DFT results

| Compound | System | Method | Remark | Quadrupole coupling C_Q of ¹⁷O [MHz] | Field-gradient asymmetry η |
|---|---|---|---|---|---|
| low-density amorphous InGaZnO₄ (5.53 g/cm³) | O atom (bonded to 2 In and 1 Ga at 1.89 to 2.20 Å), defect-free, quenched sample 1 | r2SCAN | such values missed their lab check; a learned potential made the glass | 5.22 | 0.25 |